Simulation summary

Zr₂Ti₂CrN₅(010) surface in #71 (4.4 Å film) was studied in r²SCAN, where its net magnetic moment μ equals 0.27 μ_B/atom. Within LAK, aluminum diboride in #191 (remark: doubtful) is found to have a density of electronic states g(E) within roughly 0.4 eV on either side of the Fermi level of 0.095 states/eV per atom.